compound, system, functional, remark, result
Ti substituting for Rh at the coincidence interface of RhAl(110) with O-terminated α-quartz SiO2(0001), "one solute atom per 1.25 nm², matched at 10:6 surface cells, rotated by 0°, SiO2 strained by 0.9% and -1.1%", RPBE, "the same calculation in r2SCAN missed its lab check; an idealized interface, with no sites tried inside the SiO2; the partner has distorted; the conductor would break within itself first; the fracture surfaces are metastable; the bare oxygen-rich face may have a lower form", "change in ideal work of separation per segregant atom, Rice-Wang thermodynamic model, segregant on the RhAl fracture surface (negative if embrittling) 0.98 eV"
gas-phase ligand-exchange reaction Ti(CH3)Cl3 + AlI3 → TiCl3I + Al(CH3)I2, -, CCSD(T)//ωB97X-D3(BJ), not checked against measurements, enthalpy of reaction at 298 K -18.2 kJ/mol
reaction AlH(CH3)2* → AlH(CH3)* + CH3* on Al-terminated γ-TiAl(110) precovered with 17.5 Al per nm², supercell area of 1.37 nm², harmonic transition-state theory on r2SCAN+rVV10//rev-vdW-DF2, "the same calculation in rev-vdW-DF2 missed its lab check on clean surfaces' barriers; the barrier may be far too high, as the top wasn't joined to the reactant; no saddle, as the path falls straight to the products; the slab's lower magnetic state isn't used", base-10 logarithm of the per-site reverse rate constant in s⁻¹ at 300 °C and unit coverages 9.1; log10 of the reaction probability per gas-surface collision at 300 °C 0.0
the second transition state in the aqueous cleavage of the Si-O bond of SiF3-OSiH3 (a cluster model of SiO2) by water, "no further explicit waters, etchant at 1 mol/L, associative path; at this point: H transfer", ωB97M-V/SMD//B3LYP-D4, -, WBI(Si–O_leaving) 0.46; q_IAO(central Si) 2.07 e; IAO atomic charge on the departing O atom -0.95 e